First-principles data

* Ti<sub>2</sub>ZrC<sub>3</sub> in #139: PET-OMAD-S (machine-learned potential) single-crystal elastic constant C44 131.2 GPa, ν<sub>VRH</sub> 0.228, longitudinal wave velocity of the polycrystalline aggregate 8.889 km s⁻¹, transverse acoustic velocity v<sub>T</sub> in polycrystalline form 5.275 km s⁻¹, Debye temperature from elastic wave velocities 783.1 K
* delta-AuSn in #194, under biaxial strain of +2% in the (11-20) plane: RPBE D(E) averaged from about 0.2 eV below to about 0.2 eV above E<sub>F</sub> 0.324 states/eV per atom, average band velocity magnitude at E<sub>F</sub> 11.41 10⁵ m/s
* V in Im-3m, -0.5% biaxial strain in the (001) plane: GGA-PBE D(E) averaged from about 0.2 eV below to about 0.2 eV above E<sub>F</sub> 1.789 states/eV per atom, average band velocity magnitude at E<sub>F</sub> 3.908 10⁵ m/s, direction-averaged ω<sub>p</sub> 8.099 eV, ħω_p,ab 8.117 eV, c-axis unscreened plasma energy 8.063 eV, direction-averaged ρλ 3.481 10⁻¹⁶ Ω m² [observed: unstrained V (Im-3m): plasma energy = 4.92 eV (from infrared Drude fit, optical)]
* zinc-blende ZnS, at p = 2.5 GPa: HSE06@PBE computed energy gap 3.55 eV [observed: ZnS (zinc-blende, F-43m) at ambient pressure: band gap = 3.67 eV (298 K, direct, optical absorption)]
* RhCu in #156: r2SCAN meta-GGA volume 12.8 Å^3/atom
* Nb<sub>2</sub>TaCN<sub>2</sub> in #156: GGA-PBEsol volume 10.8 Å^3/atom
* hexagonal Nb2WCN2 in P-6m2, #187: MACE-MPA-0 (machine-learned potential) single-crystal elastic constant C44 85.19 GPa, ν<sub>VRH</sub> 0.337, longitudinal wave velocity of the polycrystalline aggregate 6.508 km s⁻¹, transverse acoustic velocity v<sub>T</sub> in polycrystalline form 3.228 km s⁻¹, Debye temperature from elastic wave velocities 488.9 K
* GaAl<sub>2</sub>N<sub>2</sub>As in #119: GGA-PBEsol min. optical phonon freq. at Γ (imag. as negative) 116.6 cm-1